Ag2PdAl (I4/mmm) was studied in DFT (r2SCAN), where its formation energy equals -0.26 eV per atom.
Mg5B2 (C2/c) was studied in DFT (r2SCAN), where its formation energy equals 0.23 eV per atom.
Co2MnO5(OH) (Pmn21) was studied in DFT (r2SCAN), where its formation energy equals -1.39 eV per atom.
CuSm2BaO5 (P4/mbm) was studied in DFT (r2SCAN), where its formation energy equals -2.92 eV per atom.
CaFeCoAl2 (I-4m2) was studied in DFT (r2SCAN), where its formation energy equals -0.01 eV per atom.
Pt4Ge5 (Pmn2_1) was studied in DFT (r2SCAN), where its formation energy equals -0.43 eV per atom.
BaZnSbTe4 (Pc) was studied in DFT (r2SCAN), where its formation energy equals -0.76 eV per atom.
Ir15Nb2Ta3 (P4/mmm) was studied in DFT (r2SCAN), where its formation energy equals -0.72 eV per atom.
Fe3Mn2F13 (Cmmm) was studied in r²SCAN+U, where its formation energy equals -2.72 eV per atom.
CrNaTe2 (P-3m1) was studied in DFT (r2SCAN), where its formation energy equals -0.77 eV per atom.
Within r²SCAN+rVV10, SnZnCu2O4 (C2/m) is found to have a formation energy of -1.30 eV per atom.
Within DFT (r2SCAN), MoScAgO5 (Cmce) is found to have a formation energy of -2.31 eV per atom.
LuZrCo2 (Fm-3m) was studied in DFT (r2SCAN), where its formation energy equals -0.27 eV per atom.
VLiN2 (Pna2_1) was studied in DFT (r2SCAN), where its formation energy equals -1.02 eV per atom.
Yb2La2Te5 (C2/m) was studied in DFT (r2SCAN), where its formation energy equals -1.83 eV per atom.
Within DFT (r2SCAN), SrScO (P2/m) is found to have a formation energy of -2.08 eV per atom.
Within DFT (r2SCAN), Ca3AsP (Pnma) is found to have a formation energy of -1.34 eV per atom.
Within DFT (r2SCAN), Mg2P3I (R-3m) is found to have a formation energy of -0.56 eV per atom.
ZnCu4O3 (C2) was studied in DFT (r2SCAN), where its formation energy equals -0.67 eV per atom.
PtNiGeO5 (P2_1/c) was studied in r²SCAN+U, where its formation energy equals -1.26 eV per atom.
Ga3RhP2 (Cmc2_1) was studied in r²SCAN+rVV10, where its formation energy equals -0.32 eV per atom.
NbFeCoGa (F-43m) was studied in DFT (r2SCAN), where its formation energy equals -0.23 eV per atom.
Within DFT (r2SCAN), Mg2SiO4 (Imm2) is found to have a formation energy of -2.83 eV per atom. In experiments on Mg2SiO4 (forsterite, Pnma), the formation enthalpy is -2178.5 kJ/mol (298 K).
Mn3Li8Ge4O15 (P1) was studied in r²SCAN+U, where its formation energy equals -2.14 eV per atom.
RbNbO3 (P4mm) was studied in DFT (r2SCAN), where its formation energy equals -2.71 eV per atom.
Cr2InBS6 (R-3) was studied in r²SCAN+rVV10, where its formation energy equals -0.79 eV per atom.
WZrO4 (P-42_1m) was studied in DFT (r2SCAN), where its formation energy equals -2.86 eV per atom.
Ga2Ge3N4 (P1) was studied in DFT (r2SCAN), where its formation energy equals -0.29 eV per atom.
Within DFT (r2SCAN), fcc Mg (spin-paired calculation) is found to have a formation energy of 0.02 eV per atom.
Within r²SCAN+U, V3Mn2O8 (P6_3) is found to have a formation energy of -2.34 eV per atom.
MoZrN2 (P6_3/mmc) was studied in DFT (r2SCAN), where its formation energy equals -1.02 eV per atom.
AgGaGe2As4 (I-4) was studied in r²SCAN+rVV10, where its formation energy equals -0.08 eV per atom.